Q: What does RPBE on rescaled r²SCAN geometries give for an interstitial N atom in W2C [P-31m, no. 162] (alternative low-energy site, N kicks out a host C atom and occupies its site, coordinated by 6 W and 1 C, 0.23 Å from the nearest ideal C position, with host C displaced off-lattice) (remark: not checked against measurements; the lowest interstitial has a host atom off its site, which may take a high barrier to reach)?
A: The site energy relative to the r2SCAN minimum, N surrounded by 6 W with displaced host C, ZPE-uncorrected is 0.07 eV.